Computed values

rev-vdW-DF2 predicts that CH3N(CH3)CHCH adsorbed on Co/Si-terminated CoSi2(110) has a d(C_ads–Si_surf), shortest of 1.86 Å, a d(C_ads–Co_surf), shortest of 2.10 Å, an adsorbate C–C bond length of 1.41 Å and a largest C-N bond length inside the adsorbate of 1.46 Å.